Q: What does phonons at Γ and the response to a field (r²SCAN) give for AuBa2P in Fm-3m (temperature: 600, bands: hse06, carriers: electrons, doping: 19)?
A: The static permittivity entered in the AMSET transport calculation is 32.9 and the effective POP energy is 25 meV.

Q: What does phonons at Γ and the response to a field (r²SCAN) give for CuAgB2Se4 in I-4 (temperature: 900, bands: hse06, carriers: holes, doping: 19)?
A: The static permittivity entered in the AMSET transport calculation is 10.2 and the effective POP energy is 32 meV.

Task: estimate the phonons at Γ and the response to a field (r²SCAN+rVV10) result for HgCd3Se8 in R-3 (temperature: 600, bands: hse06, carriers: electrons, doping: 19).
Answer: static permittivity entered in the AMSET transport calculation 20.9 and effective POP energy 12 meV

Q: What does phonons at Γ and the response to a field (r²SCAN+rVV10) give for AcP in Fm-3m (temperature: 600, bands: hse06, carriers: electrons, doping: 19)?
A: The static permittivity entered in the AMSET transport calculation is 45.5 and the effective POP energy is 32 meV.

Task: estimate the phonons at Γ and the response to a field (r²SCAN) result for titanium dioxide-II (temperature: 300, bands: hse06, carriers: holes, doping: 19).
Answer: static permittivity entered in the AMSET transport calculation 64.8 and effective POP energy 91 meV

Task: estimate the phonons at Γ and the response to a field (r²SCAN) result for ordered Sn0.5Ge0.5Te in Cm (temperature: 900, bands: hse06, carriers: holes, doping: 19).
Answer: static permittivity entered in the AMSET transport calculation 79.6 and effective POP energy 17 meV

Task: estimate the phonons at Γ and the response to a field (r²SCAN+rVV10) result for NbRbSe3 in P212121 (temperature: 600, bands: hse06, carriers: electrons, doping: 19).
Answer: static permittivity entered in the AMSET transport calculation 24.4 and effective POP energy 17 meV

Task: estimate the phonons at Γ and the response to a field (r²SCAN) result for BiZn2Sb3 in P21/c.
Answer: static permittivity entered in the AMSET transport calculation 19.3 and effective POP energy 9 meV